First-principles data

* Pb<sub>3</sub>SnTe<sub>4</sub> (P4/mmm, no. 123), -1.2% biaxial strain parallel to (001): PET-OMAD-S (machine-learned potential) cell volume per atom 32 Å³/atom